Formula & System & Method & Remark & Result \\
\hline
amorphous InGaZnO4 & O atom (bonded to 2 In, 1 Ga and 1 Zn; 3.47 Å from the defect) at interstitial H (charge +1; as a hydroxyl; nearest metals Ga at 2.3 Å, In at 2.7 Å, In at 2.8 Å, Ga at 2.8 Å and In at 3.0 Å) & r²SCAN & not checked against measurements; a learned potential made the glass; without the cell's charged background, about 0.2 eV higher per unit of positive charge; with the core hole its sign may differ & initial-state O 1s binding-energy shift (relative to its element's mean in the defect-free film) 0.06 eV; initial-state O 1s binding-energy shift (relative to the same atom without the defect) 0.38 eV \\
amorphous Ga-Zn oxide (Ga:Zn = 1:2) & Ga atom (bonded to 4 O; 3.08 Å from the defect) at an O vacancy (charge 0; the missing O was bonded to 1 Ga and 2 Zn; nearest metals Ga at 1.5 Å, Zn at 1.6 Å, Zn at 2.0 Å, Ga at 3.1 Å and Zn at 3.6 Å) & LAK on r2SCAN geometries & such values missed their lab check; a learned potential made the glass & quadrupole coupling C_Q of ⁷¹Ga 10.8 MHz \\